Simulation summary

Within DFT-HSE06, monoclinic Ag2As2S7 (space group C2/m) (remark: doubtful: it includes the strain energy of another functional's geometry) is found to have an E_form of 0.3 eV per atom.

orthorhombic TaMoAsBi (space group Imm2) was studied in PBEsol+DMFT, where its highest long-lived on-site d-electron moment in the paramagnetic (PM) phase equals 0.210 μ_B, its max. d-shell μ_inst equals 1.769 μ_B and its mass enhancement factor equals 1.104.

tetragonal Sc2OsNi (space group P4/mmm) was studied in RPA@r²SCAN, where its E_form equals -0.5 eV per atom.

Within DFT-PBEsol, monoclinic In3GaAl2Sb6 (space group Cm) (ordered, space group Cm, 50% unlike pairs) is found to have a V/N of 32 A^3/atom.